Computed values

We ran r2SCAN+rVV10 on polar o-HfO₂ co-doped on the cation sublattice with Y (3.12%) and Ta (3.12%) (zero pressure, one Hf₃₀YTaO₆₄ SQS) (remark: not checked against measurements) and found that its arithmetic mean of the Voigt and Reuss bulk moduli is 225 GPa and its isotropic aggregate shear modulus, (GV + GR)/2 is 119 GPa.